Simulation summary

compound	system	functional	remark	Ez in the film (+z along the out-of-plane polarization) [MV/cm]
polar Pca2_1 Hf₀.₅Zr₀.₅O₂(001) slab between the (0001) faces of two hafnium electrodes shorted together	8 cation planes thick, ordered alloy, hcp Hf strained to fit the film, abrupt single-domain model, polarization counted from cubic fluorite	PBEsol on r2SCAN+rVV10 geometries	not checked against measurements; the electrode is strained by up to 5.1%	2.1
tetragonal-phase (P4mm) PbTiO₃(001) with SrO-terminated SrRuO₃(001) top and bottom contacts shorted together	9 cation planes thick, ending in TiO2, cubic perovskite SrRuO3 strained to fit the film, abrupt single-domain model, polarity named as it started	RPBE on r2SCAN+rVV10 geometries	not checked against measurements; the film is so thin that its interfaces distort its middle; the film lost most of its polarization as it relaxed; sensitive to spin	-0.2
short-circuited capacitor of tetragonal P4mm KNbO₃(001) with Co-terminated CoAl(001) electrodes	17 cation planes thick, ending in KO, CsCl-type CoAl strained to fit the film, abrupt single-domain model	r2SCAN+rVV10	not checked against measurements; sensitive to spin; carriers spilled into the film in r2SCAN+rVV10, so barriers and fields reflect a pinned band edge, not the interface	-2.4
short-circuited capacitor of tetragonal P4mm PbTiO₃(001) with Rh-terminated RhAl(001) electrodes	16 cation planes thick, ending in TiO2 below and PbO above, CsCl-type RhAl strained to fit the film, abrupt single-domain model, polarized toward the top interface	r2SCAN+rVV10	not checked against measurements; the electrode is strained by up to 7.8%	-0.9
wurtzite-phase Ga₀.₆₇Sc₀.₃₃N (0001) layer between two grounded N-terminated TaN (111) contacts	8 cation planes thick, ordered alloy with zigzag chains of the rarer cation, rock-salt TaN strained to fit the film, abrupt single-domain model	LDA on r2SCAN+rVV10 geometries	not checked against measurements; the electrode is strained by up to 6.5%; an electrode reconstructed	-1.8
(001)-oriented polar orthorhombic Hf₀.₅Zr₀.₅O₂ (space group Pca2_1) between short-circuited boron-terminated ZrB₂(0001) electrodes	8 cation planes thick, ordered alloy, AlB2-type ZrB2 strained to fit the film, abrupt single-domain model, polarization counted from cubic fluorite	RPBE on r2SCAN+rVV10 geometries	not checked against measurements	2.1
short-circuited capacitor of tetragonal P4mm PbTiO₃(001) with Ir-terminated IrAl(001) electrodes	16 cation planes thick, ending in TiO2 below and PbO above, CsCl-type IrAl strained to fit the film, abrupt single-domain model, polarized away from the top interface	RPBE on r2SCAN+rVV10 geometries	not checked against measurements; the electrode is strained by up to 8.3%; carriers spilled into the film in r2SCAN+rVV10, so barriers and fields reflect a pinned band edge, not the interface	-2.6
a shorted capacitor of wurtzite Al0.67Sc0.33N (0001) between Ti-ended TiN(111) electrodes	8 cation planes thick, ordered alloy with zigzag chains of the rarer cation, rock-salt TiN strained to fit the film, single domain, with 1/3 N added for each outermost cation at its top interface, polarized away from the top interface	LDA on r2SCAN+rVV10 geometries	not checked against measurements; the electrode is strained by up to 5.6%; an interface reacted; carriers spilled into the film in r2SCAN+rVV10, so barriers and fields reflect a pinned band edge, not the interface	11.1
polar Pca2_1 Hf₀.₅Zr₀.₅O₂(001) slab between the (110) faces of two tungsten electrodes shorted together	6 cation planes thick, ordered alloy, bcc W strained to fit the film, abrupt single-domain model, polarization counted from cubic fluorite	r2SCAN+rVV10	not checked against measurements; the film is so thin that its interfaces distort its middle	2.0
short-circuited capacitor of tetragonal P4mm KNbO₃(001) with Ir-terminated IrAl(001) electrodes	17 cation planes thick, ending in KO, CsCl-type IrAl strained to fit the film, abrupt single-domain model	PBEsol on r2SCAN+rVV10 geometries	not checked against measurements; the electrode is strained by up to 6.1%; sensitive to the k-mesh; carriers spilled into the film in r2SCAN+rVV10, so barriers and fields reflect a pinned band edge, not the interface	-2.2
wurtzite Al₀.₆₇Sc₀.₃₃N(0001) film sandwiched between two Pt(001) electrodes under short-circuit boundary conditions	8 cation planes thick, ordered alloy with zigzag chains of the rarer cation, fcc Pt strained to fit the film, abrupt single-domain model	PBEsol on r2SCAN+rVV10 geometries	not checked against measurements; the electrode is strained by up to 5.8%	1.1
short-circuited capacitor of tetragonal P4mm BaTiO₃(001) with TiC(001) electrodes	17 cation planes thick, ending in BaO, rock-salt TiC strained to fit the film, abrupt single-domain model	r2SCAN+rVV10	not checked against measurements; the electrode is strained by up to 8.2%; carriers spilled into the film in r2SCAN+rVV10, so barriers and fields reflect a pinned band edge, not the interface	0.9